Within r2SCAN meta-GGA, Co2AgCu2In in P3m1 is found to have an average DOS within approximately ±0.2 eV of the Fermi level of 0.795 states/eV per atom, a near-E_F spin polarization of -59.37 % and a max. atomic spin moment m_s of 1.608 Bohr magnetons. Co3Ni7 in Amm2 (+1% [100] uniaxial strain) was studied in DFT (PBEsol), where its average DOS within approximately ±0.2 eV of the Fermi level equals 1.282 states/eV per atom, its near-E_F spin polarization equals -75.77 %, its max. atomic spin moment m_s equals 1.694 Bohr magnetons, its E_strain equals 0.575 meV per atom and its uniaxial stress (tension positive) equals 1.936 GPa. Ti3Co2PtSi3 in Cm (uniaxially strained by +3% along [001], zero transverse strain) was studied in DFT (PBEsol), where its average DOS within approximately ±0.2 eV of the Fermi level equals 0.714 states/eV per atom, its E_strain equals 8.556 meV per atom and its uniaxial stress (tension positive) equals 6.448 GPa. Within MS-B86bl, CrNi5C2N2 in Cm (at a pressure of 6 GPa) is found to have an average DOS within approximately ±0.2 eV of the Fermi level of 0.534 states/eV per atom.